Simulation summary

Compound	Space group	Case	Method	Remark	Result
reconstructed clean β-Si₃N₄(0001) surface after adsorption of 1.3 HF molecules per nm²	-	1.50 nm² cell	rev-vdW-DF2//r²SCAN+rVV10	-	change in the vacuum level from the unmodified surface, with potentials aligned deep in the slab -0.38 eV
HfZrO₄	Pc, #7	Sr–Sr complex (Sr_Hf–Sr_Hf), an ordered alloy, in its lowest form at each charge	DD-r²SCAN	not checked against measurements	relaxation volume at charge -2, Fermi level at the top of the valence band 27.1 Å³; relaxation volume for q = -2, E_F at the CBM 22.8 Å³; strain derivative of the defect formation energy, dE_f/dε, for biaxial tension in the (001) plane, q = -2, E_F at the VBM -476 meV/%; ∂E_form/∂ε for [100] uniaxial loading with free lateral relaxation, tensile strain positive, charge -2, Fermi energy at the VBM -142 meV/%
a-GaZnO (Ga:Zn = 1:5)	-	O atom (bonded to 1 Ga and 2 Zn; 2.99 Å from the defect) at interstitial H (charge -1; as a hydroxyl; nearest metals Ga at 2.3 Å, Zn at 2.6 Å, Zn at 2.7 Å, Ga at 2.7 Å and Ga at 3.4 Å)	r2SCAN	such values missed their lab check; a learned potential made the glass; metals trap two of the electrons, and in HSE06 such forms are almost never as stable as charge +1	oxygen-17 quadrupolar coupling C_Q 5.07 MHz; electric field gradient asymmetry parameter 0.49
one excess Sn atom in hydrogenated a-SiCN at 21 at.% H	-	charge +2, mean over cells' lowest sites	r2SCAN	the glass is a bond-switching model; the guest binds to a flaw of the glass in some cells	net Bader charge of Sn 1.25 e; total magnetic moment 0.0 Bohr magnetons
alpha-Al2O3	R-3c	C on Al's site next to Zn on Al's site, in its lowest form at each charge	r2SCAN	not checked against measurements	relaxation volume in charge state 0 6.2 Å³; strain derivative of the formation energy in charge state 0 under tensile biaxial strain in the (001) plane -67 meV/%; strain sensitivity of the defect formation energy under [100] uniaxial tensile stress, signed minimum over orientations (q = 0) -40 meV/%; strain derivative of the defect formation energy for uniaxial stress along [100] (tensile strain positive), charge state 0, maximum over defect orientations -12 meV/%
polar orthorhombic (Pca21) ZrO2 with Ca on 6.25% of the cation sites and compensating vacancies on 3.12% of the O sites	-	(001) film at +2% biaxial strain, one quasi-random Zr30Ca2O62 cell, uniform polarization reversal with the polar and spacer layers swapping roles	PBEsol	the same calculation in r2SCAN+rVV10 missed its lab check; the polar phase is strongly distorted; real films switch at far lower fields	forward intrinsic coercive field (maximum-slope estimate from the switching path) 4.2 MV/cm; intrinsic E_c from the steepest slope of the path (backward) 2.0 MV/cm
Ge	-	substitutional I atom, charge +1, no free-carrier scattering	r²SCAN + T-matrix and Boltzmann transport	this method missed its lab check on dopants that give free carriers; rough, as its electronic state depends on the k-points; sensitive to a small gap between the defect's levels	defect density required to reduce the lattice thermal conductivity by 10% at 300 K 3.7e+18 cm^-3; defect density required to reduce the lattice thermal conductivity by 50% at 300 K 6.9e+19 cm^-3
HfO₂/Si(001) interface with a nearby oxygen vacancy	-	1.0 Å into the amorphous HfO2 from interface 2, the lower (001) face of Si against HfO2, total charge +1, reaction: H in the O vacancy → the vacancy + H on a nearby anion	r²SCAN + transition-state theory with a kT/h prefactor	one path at one site in one model; not checked against measurements	base-10 logarithm of the zero-point-corrected forward rate in s⁻¹ at 125 °C -5.2; base-10 logarithm of the zero-point-corrected forward rate in s⁻¹ at 400 °C 2.4; base-10 logarithm of the reverse rate constant (s⁻¹) including zero-point energy at 125 °C 6.8; base-10 logarithm of the reverse rate constant (s⁻¹) including zero-point energy at 400 °C 9.5